Formula  Space group  System  Theory  Remark  Result
CH3CO adsorbed on Rh(111) precovered with 11.9 O per nm²  -  1.01 nm² cell  rev-vdW-DF2  -  closest C(ads)–Rh(surf) contact 2.09 Å; intramolecular C–H bond length of the adsorbed species 1.10 Å; d(C–C) in the adsorbate 1.51 Å; intramolecular C–O bond length of the adsorbed species 1.20 Å
bare Pd(111)  -  Si atom (in C6H18N3Si; bonded to 3 N, and to 2 Pd of the surface) of reacted SiH(NMe2)3 (split into C6H18N3Si (on Pd) and H (on Pd)), coverage 0.95 per nm²  r²SCAN ΔSCF on r²SCAN+rVV10 geometries  its lab check passed, but had no case like this; other products may be lower  Si 2p3/2 binding energy (referenced to the Fermi level, calibrated to one measured line) 100.85 eV
bare TiN(100)  -  one impact of a neutral 25 eV H atom, incident along the normal, on a line that passes 1.08 Å from N at the top and 1.12 Å from Ti 0.2 Å below the top, slab at 0 K, depths below the host's highest atom, negative above it  r²SCAN molecular dynamics  the total energy wasn't well conserved; one trajectory, not a mean; leaves out the loss to the electrons, which may be larger  slab KE at t = 68.5 fs 7.87 eV
bare bixbyite In2O3(111)  -  recoil ejection of O from the surface, kick along the outward normal to the O atom, which has 4 O-In bonds to the surface and lies 1.36 Å below the highest atom, 1.78 nm² cell at 0 K, one trajectory after a recoil of 7.58 eV  r²SCAN molecular dynamics  -  O kinetic energy perpendicular to the surface at 64.09 fs 0.68 eV; O kinetic energy perpendicular to the surface at 81.71 fs 0.50 eV
Ti2N  P42/mnm  Re migration by the vacancy mechanism, on Ti's site, paired with a vacancy of Ti  optB86b-vdW on r²SCAN geometries  not checked against measurements; activation energies built on it missed their lab check  migration barrier in all three dimensions 3.50 eV; highest saddle-point energy for solute jumps, relative to the most stable solute–vacancy pair 3.50 eV
gas-phase reaction MoCp2 + Si(OH)(OSiH3)3 → MoH(OSi(OSiH3)3)Cp2  -  second reactant: a molecular model of a lone silanol; surface modeled: silica  r²SCAN-D4//ωB97X-D3(BJ)  not checked against measurements  ΔH_r(T = 298 K) -143.1 kJ mol⁻¹
CdTe (F-43m) with In on 6.25% of the Cd sites (9.0×10²⁰ cm⁻³)  -  periodic array of neutral dopants, at the undoped r2SCAN+rVV10 lattice, no spin-orbit coupling  HSE06 on r²SCAN geometries  not checked against measurements; unreliable, as the coarse k-mesh may polarize the carriers falsely; its carriers are neither clearly free nor bound  exchange splitting of the valence band maximum (minority minus majority spin) 0.030 eV
Si  -  sulfur–arsenic defect pair (S_{Si}–As_{Si}), charge 0, spin 1/2, about Cs symmetry, nucleus: Si with 4 Si at 2.35 to 2.36 Å, 3.84 Å from the atom with the most spin, mean of 2 alike  r²SCAN on HSE06 geometries  the cell is far too small for this state  integrated spin magnetization in the atom's Voronoi volume 0.010 electrons
InAs  F-43m  in biaxial tension in (111), equal strains in the plane, free along its normal  r²SCAN  -  in-plane normal stress component parallel to [1-10] at the stress maximum (positive if tensile) 10.1 GPa; in-plane normal stress σ ⊥ [1-10] at σ_max (+ for tension) 10.1 GPa; min. In-As distance at max. stress (neighbors defined at zero strain) 2.63 Å; longest In-As distance at maximum stress among pairs that are neighbours in the undeformed lattice 3.05 Å
prereaction complex for gas-phase formation of Mo(OH)2Cl3 and HCl from Mo(OH)Cl4 and H2O by protonolysis  -  doublet  ωB97X-D3(BJ)  -  Mo–Cl separation for the bond that undergoes scission in the reaction 2.30 Å; MBO of the Mo–Cl bond that breaks in the reaction 1.04; H–O separation for the bond that undergoes scission in the reaction 0.97 Å; MBO of the H–O bond that breaks in the reaction 0.94; Mo–O distance (bond formed in the reaction) 2.27 Å; Mayer bond order for the molybdenum–oxygen bond established in the course of the reaction 0.42
Mo  Im-3m  W-O pair (W on Mo's site and interstitial O), 108-site supercell, 3.54 Å apart, sharing 2 host neighbours, O beside 6 Mo  r²SCAN  not checked against measurements  pair binding energy (positive when binding is favorable) -0.017 eV
(0001) surface of β-Si3N4 bearing 6.0 NH2 and 6.0 NH per square nanometer  -  band of the bend of NH bonded to Hf and N (mixed with the twist of NH2 bonded to Hf and N; one mode per cell) at the reacting site after the step N-HfCl3* + N2H4 → N-HfCl2(NHNH2)* + HCl (earlier: HfCl4 binds at N-H and loses Cl as HCl), 1.5 nm² cell  r²SCAN+rVV10  not checked against measurements; the product may have lower forms  infrared intensity I_⊥ (per cell, field perpendicular to the surface plane) 1.6 km/mol
bare GaAs(110)  -  surface As atom (bonded to 2 Ga, and to O of the adsorbate; 0.2 Å above the adsorbate-free surface's top heavy atom) beside adsorbed atomic O, coverage 0.74 per nm²  r²SCAN ΔSCF on r²SCAN+rVV10 geometries  its lab check passed, but had no case like this; its calibration, in a metal, may not carry over; a bond of the surface opens  As 3d5/2 binding energy (referenced to the vacuum level of the adsorbate-free surface, calibrated to one measured line) 46.25 eV
orthorhombic TiGe2  Fddd, orthorhombic  1/2[01-1](011) slip, between atomic planes 2.18 Å apart, axes b < a < c  RPBE on r²SCAN geometries  not checked against measurements  unstable SFE with both in-plane and out-of-plane relaxation 1084 mJ/m²
rupture of the Ta–O linkage of TaO(OH)2-OTaO(OH)2 (a molecular model of Ta2O5) in water on attack by HO2⁻ (whose O–O linkage stays intact)  -  3 further explicit waters, etchant at 1 mol/L, a path on which the metal first binds the new group  ωB97M-V/SMD//B3LYP-D4  this method missed its lab check; includes the metal's uptake of water; the metal may hold too few waters; forms with a further bridge, which can be much lower, were left out  relative electronic energy of the pre-reactive complex (separated reactants set to zero) -200.5 kJ mol⁻¹; TS1 electronic energy relative to the free reactants (Ta-O bond forms) -195.3 kJ mol⁻¹; electronic energy, with respect to the isolated reactants, of the second intermediate with the bond unbroken and a new group other than H2O bound to the metal centre -234.3 kJ mol⁻¹; ΔE(TS3, H transfer) relative to isolated reactants -230.2 kJ mol⁻¹
gaseous CaI  -  name: calcium monoiodide  binary-encounter-Bethe (BEB) theory on Hartree-Fock orbitals with an ωB97M-V threshold  this method missed its lab check  σ_max (total electron-impact ionization) 11.2 Å²
N2H4 adsorbed on bare InP(110)  -  coverage 0.68 per nm², intact  HSE06-D3//r²SCAN+rVV10  the same calculation in r2SCAN+rVV10 missed its lab check  adsorption energy (negative if bound) -1.36 eV
rhenium–osmium neutral-atom pair in isolation  -  lowest electronic state found, relative to the separate atoms  scalar-relativistic MP2  not checked against measurements; lacks spin-orbit coupling, which matters here; less sure, as one determinant describes the pair poorly  E_int at R = 2 Å -3.717 eV
In-Ga-Zn oxide (amorphous, 1:1:2 metal atomic ratio)  -  In atom (bonded to 5 O and 1 H; to 5 O without the defect; 1.95 Å from the defect) at an O vacancy holding one H (charge -1; as H on metal; the missing O was bonded to 2 In and 2 Zn; nearest metals Zn at 1.7 Å, Zn at 2.0 Å, In at 2.1 Å, In at 2.1 Å and In at 3.1 Å)  r²SCAN  not checked against measurements; a learned potential made the glass; it may ionize in a larger cell; metals trap two of the electrons, and in HSE06 such forms are almost never as stable as charge +1; without the cell's charged background, about 0.2 eV higher per unit of positive charge; with the core hole its sign may differ  initial-state In 1s core-level binding energy shift relative to the In average in the defect-free film -0.22 eV; initial-state ΔBE(In 1s) vs. the same atom without the defect -0.21 eV
the reaction RuCl4* → RuCl3* + Cl* on Ru/Si-terminated CsCl-type RuSi(110) precovered with 6.2 Cl per nm²  -  0.97 nm² cell  rev-vdW-DF2  this method missed its lab check on clean surfaces' barriers; the saddle has no imaginary mode on a rigid slab; the surface itself rearranges; the layer rearranges into a higher form than its reference, and a lower one may exist; the search may have missed a lower arrangement of the layer  change in transition-state energy from the clean surface, with both energies relative to the gas 1.96 eV
EtSH adsorbed on α-cristobalite SiO2(101) with 4.9 NH2 per nm²  -  coverage 0.61 per nm², intact  r²SCAN+rVV10  the surface is metastable, as it has a lower form  shortest non-bonded adsorbate H to surface O distance 2.41 Å
AlAs  -  arsenic-site germanium (Ge_{As}), charge +1, 2 unpaired electrons, no free-carrier scattering  HSE06 (partly with r²SCAN force constants) + T-matrix and Boltzmann transport  the same calculation in r2SCAN missed its lab check on dopants that give free carriers; the defect's scattering is probably a little low; leaves out scattering by the defect's spin or reorientation; rough, as its electronic state depends on the k-points  defect density required to reduce the lattice thermal conductivity by 10% at room temperature 2.5e+18 cm^-3; defect density required to reduce the lattice thermal conductivity by 50% at room temperature 3.4e+19 cm^-3
Si vacancy on the Pd-terminated (11-20) surface of Fe2P-type Pd2Si  -  ideal cut, lowest-energy termination  GGA-PBEsol  not checked against measurements; its lowest form is Pd vacancy plus Pd on Si's site; this ideal face wouldn't be stable in equilibrium; the crystal distorts easily, so it may depend on the cell  E_f^eff at 300 °C (relative to stoichiometric bulk) 1.12 eV
amorphous InGaZnO4 (cooled at 3 K/ps)  -  O atom (bonded to 2 Ga and 1 Zn; 3.11 Å from the defect) at an O vacancy holding one H (charge -1; as H on metal; the missing O was bonded to 1 In, 1 Ga and 1 Zn; nearest metals Ga at 1.6 Å, In at 1.9 Å, Zn at 1.9 Å, Ga at 3.2 Å and In at 3.5 Å)  HSE06 on r²SCAN geometries  such values missed their lab check; a learned potential made the glass; metals trap two of the electrons, and in HSE06 such forms are almost never as stable as charge +1; includes a lasting rearrangement of the glass; the sign means little, as η is near 1  C_Q(¹⁷O) -5.19 MHz
the reactant complex of the gas-phase protolysis HfF4 + HN(CH3)2 → Hf(N(CH3)2)F3 + HF  -  singlet  ωB97X-D3(BJ)  -  ΔS(298 K, 1 bar) relative to separated reactants -154.6 J/(mol K); sum of Hirshfeld atomic charges Σq over the fragment from reactant 1 -0.28 e
In-Ga-Zn oxide (amorphous, 4:2:3 metal atomic ratio)  -  In atom (neighbours O at 2.11, 2.13, 2.14, 2.15 and 2.18 Å; nearest metal Zn at 3.11 Å; 7.48 Å from the defect) at an O vacancy holding one H (charge 0; as H on metal; the missing O was bonded to 2 In and 1 Zn; nearest metals Zn at 1.8 Å, In at 1.8 Å, In at 3.3 Å, Ga at 3.5 Å and In at 3.5 Å)  HSE06 on r²SCAN geometries  not checked against measurements; a learned potential made the glass; it may ionize in a larger cell; this method's Ga and In couplings were 30 to 70% too small in two measured radicals; the isotropic part lacks core polarization; this form is never the stable one in HSE06  isotropic ¹¹⁵In HFCC 94.0 MHz; A_min(¹¹⁵In) (hyperfine principal value of smallest magnitude) 92.0 MHz; principal ¹¹⁵In hyperfine coupling constant of intermediate magnitude 92.0 MHz; principal hyperfine parameter A_ii of ¹¹⁵In (largest in magnitude) 99.0 MHz
HfZrO4  Pc  Al on Zr's site next to Ta on Hf's site, polar orthorhombic phase, Hf and Zr in alternate (001) planes, charge -1, spin 1/2, about C1 symmetry, nucleus: O with 2 Zr at 2.03 to 2.17 Å and 1 Hf at 2.11 Å, 3.58 Å from the atom with the most spin  HSE  -  smallest-magnitude principal value of the ¹⁷O hyperfine tensor -4.77 MHz; ¹⁷O HFC principal value A_ii (second largest in magnitude) -4.84 MHz; ¹⁷O principal hyperfine coupling constant (largest in magnitude) -7.73 MHz; core correction A_1c to the ¹⁷O Fermi-contact hyperfine coupling 0.55 MHz
the reaction Si2Cl6* → SiCl2SiCl3* + Cl* on Ni-terminated δ-Ni2Si(100) (axes b < a < c) precovered with 3.8 CO per nm²  -  1.05 nm² cell  optB88-vdW//rev-vdW-DF2  the same calculation in rev-vdW-DF2 missed its lab check on clean surfaces' barriers; the layer rearranges into a higher form than its reference, and a lower one may exist; DFT didn't follow the whole path  E_a from the adsorbed reactant 0.45 eV
hexagonal NbSi2  P6_222, hexagonal  unsupported 0.78-nm-thick nanosheet with (10-11) faces, made, 20 atomic layers, both faces Si-terminated and cut 0.67 Å above the next Si layer, 300 K, current along [1-210]  RPBE on rescaled r²SCAN geometries  not checked against measurements; partly reconstructed from the ideal cut  ballistic conductance per unit width at E − E_F = -0.2 eV 2.10 G₀/nm; ballistic conductance per unit width at E − E_F = -0.1 eV 1.49 G₀/nm; ballistic conductance per unit width at E − E_F = +0.1 eV 1.64 G₀/nm; ballistic conductance per unit width at E − E_F = +0.2 eV 1.28 G₀/nm
Ge  -  substitutional boron (B_{Ge}), charge -1  HSE06 (partly with r²SCAN force constants) + T-matrix  not checked against measurements; from a small supercell, whose images affect the defect strongly  lowest resonance frequency of phonon scattering from scattering phase shifts, sharp and broad resonances alike 3.9 THz
CHC adsorbed on the ScSi (010) face terminated by scandium and silicon (c axis shortest, b axis longest)  -  -  rev-vdW-DF2  this method missed its lab check  formation energy w.r.t. CH4(g) + H2(g) 2.98 eV
an extra C atom in amorphous W64B20N16  -  in one cell, at the highest saddle of the easiest endless path, with nearby atoms W 1.95, W 1.97, W 2.04, W 2.48 Å away  r²SCAN  a learned potential made the glass  Bader charge on C -1.25 e; approximate partial molar volume of carbon (per atom) 10.1 Å3; greatest distance moved by a host atom (one of the tungsten atoms) 0.74 Å